Zr3InN (Pm-3m) by MACE-MPA-0 (machine-learned potential) => K0 138 GPa
Mo3Nb2Ti (Cmm2, no. 35), (100) in-plane biaxial strain of +2.4% by GGA-PBEsol => minimum optical phonon frequency ω_min at the Γ point (imaginary modes negative) 63.37 cm⁻¹
YGeTe (P4/nmm, no. 129) by PET-MAD-S 1.6 (machine-learned potential) => C44 34.58 GPa, ν_VRH 0.236, longitudinal wave velocity of the polycrystalline aggregate 4.109 km/s, shear sound speed (polycrystalline) 2.416 km/s, elastic-constant Debye temperature TD 270.7 K
InGeGaTe3 (I4mm, no. 107) by GGA-PBEsol => formation energy -0.2 eV atom⁻¹